DFT results

LiRh3 [Imm2, #44], r2SCAN structure, axes a < c < b; r2SCAN + Boltzmann transport with a constant mean free path (remark: not checked against measurements); transverse orbital magnetoresistance Δρ/ρ (averaged over three axes, with field times mean free path at 100 T nm): 1.0 %; transverse orbital magnetoresistance Δρ/ρ (averaged over three axes, with field times mean free path at 1000 T nm): 32 %; longitudinal orbital magnetoresistance Δρ/ρ (averaged over three axes, with field times mean free path at 100 T nm): 0.22 %; longitudinal orbital magnetoresistance Δρ/ρ (averaged over three axes, with field times mean free path at 1000 T nm): 6.1 %
Lu3Cu4Si4 [Immm, #71], r2SCAN structure, axes a < b < c; HSE06 + Boltzmann transport with a constant mean free path (remark: not checked against measurements); transverse orbital magnetoresistance Δρ/ρ (averaged over three axes, with field times mean free path at 100 T nm): 1.4 %; transverse orbital magnetoresistance Δρ/ρ (averaged over three axes, with field times mean free path at 1000 T nm): 35 %; longitudinal orbital magnetoresistance Δρ/ρ (averaged over three axes, with field times mean free path at 100 T nm): 0.44 %; longitudinal orbital magnetoresistance Δρ/ρ (averaged over three axes, with field times mean free path at 1000 T nm): 7.2 %